DFT-PBEsol gives HfOsAs(10-10) in #189 (22.5 Å thick layer) (remark: doubtful: the cells may differ in a second way, such as a distortion that only some of them made, so their differences needn't come from the stated change) a DOS within ~0.2 eV of EF of 0.544 states/eV per atom.

AK13 predicts that Fe substituting for Al in ScAlO3 perovskite in Pnma (1 in 8) has a net spin magnetisation per cell of 5 μB and a maximum spin magnetic moment on a single atom of 4.101 μB.

r²SCAN+SOC gives the Na_Ca defect in Ca2Pt3CuGa4 in #115 (sublattice concentration 1/8) a DOS within ~0.4 eV of EF of 0.426 states/eV per atom.

PET-OMat-S (machine-learned potential) gives Cd3Se2Te(010) in #9 (7.6 Å thick layer) a surface energy of 0.20 J m-2.

SevenNet-0 (machine-learned potential) predicts that the neutral V_F defect (next to 1 Li, 1 Na and 2 Y) in NaLiY2F8 in #63 (relative to the pure elements, supercell of 24 atoms) has a defect formation enthalpy ΔHf of 6.35 eV.

HSE12s predicts that a slab cut parallel to the (10-10) plane of LaRhGa (~12 Å thick, indexed on the ordered crystal's axes, outermost La replaced by Zr) has a calculated band gap of 0.00 eV.

vdW-DF2 gives ScMnNi4 in #216 a DOS within ~0.4 eV of EF of 0.904 states/eV per atom, a spin polarization near the Fermi level of -29.99 % and a maximum spin magnetic moment on a single atom of 3.628 μB.

DFT-PBEsol predicts that the (100) surface of FrAgS in Cmcm (10.7 Å film) has a calculated lowest direct band-gap energy E_dir of 1.631 eV.

r²SCAN+SOC gives Ba2Cu2Cd2S5 in #12 a mh* (harmonic average over directions) of 0.708 m_e.

vdW-DF gives BaCuBSe3(001) in #12 (7.1 Å thick layer) a conduction band minimum below the vacuum level of 2.97 eV.

PET-OMAD-S+D3(BJ) (machine-learned potential) predicts that Ag2CuPS4 in #82 has an atomic volume of 18.6 Å³ per atom.

DFT-PBEsol gives Au6In5Bi in #155 a DOS within ~0.4 eV of EF of 0.367 states/eV per atom and a highest Γ-point phonon frequency of the simulation cell of 162.1 cm^-1.

AM05 predicts that ZrTi3V2Si6 in #6 has a DOS within ~0.4 eV of EF of 0.662 states/eV per atom.

DFT-r2SCAN gives BaMgSi(010) in #62 (7.1 Å thick layer) a calculated band gap of 0.46 eV.

DFT (LDA) predicts that the neutral V_Nb defect (site 1 of 2) in body-centered tetragonal niobium(IV) oxide in #88 (48-atom host supercell, O-rich regime) (remark: doubtful: it includes the strain energy of another functional's geometry) has a defect formation enthalpy ΔHf of -4.86 eV.

DFT-HSE06 predicts that TiV5Pd2 in #115 has a DOS within ~0.4 eV of EF of 0.769 states/eV per atom.